DFT results

When rhombohedral Cu3Pt2 (R-3m) is calculated with PET-MAD-S 1.6 (machine-learned potential), the min. optical phonon freq. at Γ (imag. as negative) is 48.82 cm⁻¹.

When orthorhombic O4SiTi (Cmmm) is calculated with SevenNet-l3i5 (machine-learned potential), the min. optical phonon freq. at Γ (imag. as negative) is 143.4 cm⁻¹.

We ran PET-OMAD-S+D3(BJ) (machine-learned potential) on monoclinic Mo2S3Se3W (Cm) and found that its min. optical phonon freq. at Γ (imag. as negative) is 99.08 cm⁻¹.

When monoclinic AsCo2SbSe2 (P21) is calculated with DFT (PBEsol), the min. optical phonon freq. at Γ (imag. as negative) is 110.8 cm⁻¹.

When Ti3CN2 (P-3m1) is calculated with MACE-MPA-0 (machine-learned potential), the min. optical phonon freq. at Γ (imag. as negative) is 151.8 cm⁻¹.

We ran PET-OMat-S (machine-learned potential) on trigonal GeSi4Sn (P3m1) and found that its min. optical phonon freq. at Γ (imag. as negative) is 58.82 cm⁻¹.

When monoclinic HfO4W (P21) is calculated with DFT (PBEsol), the min. optical phonon freq. at Γ (imag. as negative) is 114.2 cm⁻¹.

When LiBe2PbGe (P4/nmm) is calculated with PET-MAD-S 1.6 (machine-learned potential), the min. optical phonon freq. at Γ (imag. as negative) is 21.91 cm⁻¹.

When orthorhombic Co9Cu (Amm2) is calculated with MACE-MPA-0 (machine-learned potential), the min. optical phonon freq. at Γ (imag. as negative) is 133.6 cm⁻¹.

When rhombohedral AlLa2O6Sc (R-3) is calculated with DFT (PBE), the min. optical phonon freq. at Γ (imag. as negative) is 25.34 cm⁻¹ and the average ε_∞ is 4.911.

When tetragonal LaNbO8Si2 (I-4m2) is calculated with MACE-MPA-0 (machine-learned potential), the min. optical phonon freq. at Γ (imag. as negative) is 103.2 cm⁻¹.

When monoclinic Bi3S2SbTe4 (Cm) is calculated with SevenNet-0+D3(BJ) (machine-learned potential), the min. optical phonon freq. at Γ (imag. as negative) is 30.62 cm⁻¹.

When trigonal ordered GaTe0.5Se0.5 (P3m1) is calculated with PBE+D3(BJ), the min. optical phonon freq. at Γ (imag. as negative) is 19.82 cm⁻¹.

When monoclinic TaW6 (C2/m) is calculated with PET-MAD-S 1.6 (machine-learned potential), the min. optical phonon freq. at Γ (imag. as negative) is 110.7 cm⁻¹.

We ran PBE+D3(BJ) on monoclinic BiF2N2Sb (C2/c) and found that its min. optical phonon freq. at Γ (imag. as negative) is 86.03 cm⁻¹.

When rhombohedral Fe3Ni2 (R-3m) is calculated with EAM (force field), the min. optical phonon freq. at Γ (imag. as negative) is 178.0 cm⁻¹.

We ran MACE-MPA-0+D3(BJ) (machine-learned potential) on In2TeSe (Pmn21) and found that its min. optical phonon freq. at Γ (imag. as negative) is 15.75 cm⁻¹.

We ran DFT (PBEsol) on rhombohedral AlCInTe (R3m) and found that its min. optical phonon freq. at Γ (imag. as negative) is 71.10 cm⁻¹.

We ran PET-OMat-S (machine-learned potential) on hexagonal ordered ScTa0.5Nb0.5N2 (P-6m2) and found that its min. optical phonon freq. at Γ (imag. as negative) is 118.8 cm⁻¹.

When rhombohedral PbSSnTe (R3m) is calculated with PET-OMAD-S (machine-learned potential), the min. optical phonon freq. at Γ (imag. as negative) is 43.10 cm⁻¹.

We ran PET-MAD-S 1.6 (machine-learned potential) on hexagonal C2NbSi (P63mc) and found that its min. optical phonon freq. at Γ (imag. as negative) is 88.26 cm⁻¹.

We ran DFT (PBE) on rhombohedral ordered AlP0.2As0.6Sb0.2 (R3m) and found that its min. optical phonon freq. at Γ (imag. as negative) is 44.56 cm⁻¹.

When rhombohedral F4PbSr (R-3m) is calculated with DFT (PBEsol), the min. optical phonon freq. at Γ (imag. as negative) is 67.46 cm⁻¹, the average ε_∞ is 2.835, the isotropically averaged refractive index n(λ → ∞) is 1.684 and the birefringence (n_e − n_o) is -0.015.

When trigonal CoNiPt (P3m1) is calculated with EAM (force field), the min. optical phonon freq. at Γ (imag. as negative) is 82.12 cm⁻¹.